First-principles data

formula	symmetry	system	theory	remark	result
W2C	P-31m	Cd substituting for W, 1 in 18	MS-PBEl	-	density of states within about 0.4 eV of the Fermi energy 0.474 states/eV per atom
MgAuCu2	I4/mmm	-	MACE-MPA-0 (machine-learned potential)	-	cell volume per atom 14.9 A^3/atom
HfSn3S3Se5	P3m1	Sb substituting for S (site 3 of 3), 1 in 9	HSE06+D3(BJ)	-	computed widest DOS gap near the Fermi level E$_{F}$ 0.265 eV; computed gap between the highest occupied and lowest unoccupied levels 0.000 eV
tetragonal Hf$_{2}$AgZn$_{2}$	P4/mbm	neutral vacancy on the Ag sublattice, 30 atoms/cell	r2SCAN	-	average nearest-neighbor outward relaxation at the defect site -0.079 Å; largest atomic shift in the host crystal 0.111 Å
Ba2Mg3Pt2	C2/m	(110) surface, 4.0 Å film	BEEF-vdW	doubtful: it includes the strain energy of another functional's geometry	γ$_{surf}$ 0.63 J m-2
cubic MnHfF$_{6}$	Fm$\bar{3}$m	substitutional Y impurity at the Hf site, on 1 of 4 sublattice sites	HSE06	doubtful: it includes the strain energy of another functional's geometry	substitution energy 1.93 eV
Fe3PtPd2Ni2	Cm	neutral Ni vacancy, 32-atom cell	PBEsol	-	average nearest-neighbor outward relaxation at the defect site -0.002 Å; largest atomic shift in the host crystal 0.057 Å
(10$\bar{1}$0)-oriented trigonal SrMgAu$_{2}$Ga$_{2}$ surface	P$\bar{3}$m1	7.7 Å thick layer	r2SCAN	-	mean nearest-neighbor separation 2.695 Å; z$_{max}$ − z$_{min}$ of the slab's atomic positions 6.343 Å; shortest interatomic distance 2.495 Å
monoclinic SbVS$_{4}$	C2/m	-	r²SCAN+D3(BJ)	-	net magnetic moment μ 0.29 μ_B/atom
TiVO4	Pmma	-	PBEsol+DMFT	-	largest screened d-shell local moment in the paramagnetic phase 0.934 μB; largest instantaneous d-electron local moment 1.554 μB; effective mass enhancement 4.748
Pb2SSe	I41/amd	-	HSE06	-	cell volume per atom 28.0 A^3/atom
tetragonal SrSiAs$_{2}$	I$\bar{4}$2d	-	r²SCAN-L	-	enthalpy of formation -0.69 eV/atom